Benchmark for tetragonal CHN (I4mm)

Lattice constant c: calculated: HSE06+D3 4.251 Å | expt.: 4.34 Å (phase I (tetragonal, high-temperature), diffraction)
Lattice constant a: calculated: HSE06+D3 4.424 Å | expt.: 4.63 Å (phase I (tetragonal, high-temperature), diffraction)